When PtRhSnO₆ (No. 102) is calculated with r2SCAN, the mean atomic volume is 11.1 Å³ per atom.
When CsPb(CO₃)F (No. 187) is calculated with r²SCAN shifted to the HSE06 gap + spin-orbit coupling, the n_o(589 nm) is 1.91 and the n_c(589 nm) is 1.77.
When Lu5Si3 (P63/mcm) is calculated with r2SCAN, the ħω_p (intraband, unscreened) is 2.14 eV, the energy of the lowest plasmon mode is 15.51 eV, the fraction of incident sunlight absorbed by an opaque specimen is 50 %, the T_vis of a 10 nm film is 25 %, the bandwidth of hyperbolic dispersion is 0.00 eV and the average interband contribution to Im(ε) in the 800–2500 nm range is 21.
We ran r²SCAN+rVV10 on La₄GeBi₂Se (No. 10) and found that its formation enthalpy is -1.47 eV atom⁻¹.
We ran r2SCAN on Sc₃Ru₄Ga (No. 123) and found that its R at λ = 450 nm is 44 %, its R at λ = 550 nm is 37 %, its R at λ = 633 nm is 40 % and its R at λ = 650 nm is 42 %.
We ran r2SCAN on Mg14ZnMnO16 (P4/mmm) and found that its mean Mn spin magnetic moment including the spin polarization it induces is 4.95 μ_B.
When K₃GdP₂ (No. 72) is calculated with r²SCAN+rVV10, the electron effective mass for density of states calculations is 0.38 m0, the effective conduction band density of states (300 K) is 5.9e+18 cm⁻³, the ΔE to next CB (same spin) is 0.29 eV, the energy offset to the CBM of the other spin channel is 0.02 eV, the m_h is 1.2 m0 and the density-of-states mass m_d* for holes is 1.4 m0.
When YTaRu₂ (No. 225) is calculated with r2SCAN, the 4d-projected electron count per Y site in the occupied bands is 2.2, the barycentre of the filled part of the Y 4d band referenced to the Fermi energy is -3.11 eV, the 5d-projected electron count per Ta site in the occupied bands is 3.6, the barycentre of the filled part of the Ta 5d band referenced to the Fermi energy is -2.97 eV, the 4d-projected electron count per Ru site in the occupied bands is 7.4 and the barycentre of the filled part of the Ru 4d band referenced to the Fermi energy is -2.81 eV.